First-principles data

rock-salt barium monoselenide, under biaxial strain of -0.5% in the (001) plane
functional: GW (G₀W₀@PBE)
computed smallest direct gap: 3.229 eV
experiment: unstrained BaSe (NaCl structure, Fm-3m): smallest direct gap 3.66 eV (2 K, at X)

zinc-blende mercury(II) telluride, external pressure of 8 GPa
functional: PBEsol0
computed smallest direct gap: 0.989 eV
experiment: HgTe (F-43m) at ambient pressure: band gap 0.0 eV (300 K)

rock-salt caesium chloride
functional: GW (G₀W₀@PBE)
computed smallest direct gap: 7.692 eV
experiment: CsCl (CsCl type, Pm-3m): band gap 8.3 eV (mostly low-temperature values)

Al2PAs (space group P-4m2)
functional: HSE06@PBE
computed smallest direct gap: 2.143 eV